| compound | space group | case | method | remark | result |
|---|---|---|---|---|---|
| InPd5P | P4/mmm | keeping the Ni5InP lattice | r²SCAN | - | N(E) within ~0.2 eV of EF 0.103 states/eV per atom |
| Mg2ZrRh4In | P4/mmm | - | PBEsol | doubtful: the average over energy may be far from the value at the Fermi level itself, and can even change the other way | N(E) within ~0.2 eV of EF 0.229 states/eV per atom |
| Sn2Ag2Ba | I4/mmm | - | PBEsol | - | N(E) within ~0.2 eV of EF 0.365 states/eV per atom |
| Rh4Pt3Ir | R-3m | at 4.5 GPa | r²SCAN | - | N(E) within ~0.2 eV of EF 1.428 states/eV per atom |
| Co3Ni2Cu | P4/mmm | - | HSE06 | - | N(E) within ~0.2 eV of EF 0.426 states/eV per atom; spin polarization ratio near the Fermi energy -53.06 %; largest atomic spin magnetic moment 2.195 Bohr magnetons |
| Au2Cu2Mo | P-3m1 | keeping the MoPd2Au2 lattice | OFR2 | - | N(E) within ~0.2 eV of EF 0.544 states/eV per atom |
| β-elemental tin | - | - | r²SCAN | - | N(E) within ~0.2 eV of EF 0.438 states/eV per atom; mean magnitude of the group velocity on the Fermi surface 13.31 10⁵ m/s; isotropically averaged Drude plasma energy 9.049 eV; intraband plasma frequency ωp (E ∥ ab) 9.312 eV; ħω_p,c 8.497 eV; orientationally averaged ρλ figure of merit 8.684 10⁻¹⁶ Ω m² |
| Pt5Fe | Cmmm | - | PBEsol | - | N(E) within ~0.2 eV of EF 1.014 states/eV per atom; spin polarization ratio near the Fermi energy -15.18 %; Hill-averaged shear modulus GH 95.43 GPa; modulus of elasticity (Hill average) 255.9 GPa; largest atomic spin magnetic moment 3.264 Bohr magnetons; Poisson's ratio (Hill) 0.341 |
| AlIn2Sc | I-4m2 | - | r2SCAN-L | - | N(E) within ~0.2 eV of EF 0.568 states/eV per atom; mean magnitude of the group velocity on the Fermi surface 6.469 10⁵ m/s |
| Sn2ZrTiAs2 | P4mm | - | PBEsol | - | N(E) within ~0.2 eV of EF 0.468 states/eV per atom |
| Co5IrNb2 | Amm2 | - | r²SCAN | - | N(E) within ~0.2 eV of EF 0.785 states/eV per atom |
| Hf4PtZn | Cmmm | - | HSE06 | - | N(E) within ~0.2 eV of EF 0.483 states/eV per atom |
| ZrTiCo2Cu2In2 | P-4m2 | - | r2SCAN+SOC | - | N(E) within ~0.2 eV of EF 0.879 states/eV per atom |
| AlGa2CuSc3Ge2 | Amm2 | - | PBEsol | - | N(E) within ~0.2 eV of EF 0.467 states/eV per atom; Hill-averaged shear modulus GH 55.42 GPa; modulus of elasticity (Hill average) 139.9 GPa; Poisson's ratio (Hill) 0.262; vL (polycrystal) 5.537 km/s; speed of sound (shear waves, polycrystal) 3.144 km/s |
| Al4V2Y | I4/mmm | keeping the YNb2Al4 lattice | TPSS | - | N(E) within ~0.2 eV of EF 0.627 states/eV per atom |
| CoIrTa | P63/mmc | - | PBEsol | - | N(E) within ~0.2 eV of EF 0.726 states/eV per atom; Hill-averaged shear modulus GH 134.0 GPa; modulus of elasticity (Hill average) 350.4 GPa; C11 511.7 GPa; C12 252.4 GPa; C13 157.9 GPa |
| AlSc2Mg | Fm-3m | - | OFR2 | - | N(E) within ~0.2 eV of EF 0.621 states/eV per atom; mean magnitude of the group velocity on the Fermi surface 3.488 10⁵ m/s |
| Cd2SnSiBi4 | I-42m | - | HSE06 | - | N(E) within ~0.2 eV of EF 0.142 states/eV per atom |
| YScTi | I4mm | - | r²SCAN | - | N(E) within ~0.2 eV of EF 1.633 states/eV per atom; mean magnitude of the group velocity on the Fermi surface 2.116 10⁵ m/s; isotropically averaged Drude plasma energy 3.173 eV; intraband plasma frequency ωp (E ∥ ab) 3.562 eV; ħω_p,c 2.199 eV; orientationally averaged ρλ figure of merit 12.49 10⁻¹⁶ Ω m² |
| FeN4 | P-1 | -3% biaxial strain in the (001) plane | mBEEF | - | N(E) within ~0.2 eV of EF 0.093 states/eV per atom; largest atomic spin magnetic moment 0.000 Bohr magnetons; ΔE vs. the undeformed cell 28.42 meV/atom; mean in-plane stress (negative in compression) -20.88 GPa |
| SnLu4C2As | P-6m2 | - | PBEsol | - | N(E) within ~0.2 eV of EF 0.234 states/eV per atom; Hill-averaged shear modulus GH 64.87 GPa; modulus of elasticity (Hill average) 159.1 GPa; C11 175.8 GPa; C12 57.77 GPa; C13 51.53 GPa |
| AgZn3 | Cmmm | keeping the Cd3Ag lattice | LDA | - | N(E) within ~0.2 eV of EF 0.331 states/eV per atom; mean magnitude of the group velocity on the Fermi surface 10.18 10⁵ m/s |
| Ti2SSe2Te | P3m1 | - | HSE06 | - | N(E) within ~0.2 eV of EF 0.180 states/eV per atom |
| Ca2CuO4 | I4/mmm | on the lattice of Sr2CuO4 | r²SCAN | - | N(E) within ~0.2 eV of EF 0.421 states/eV per atom |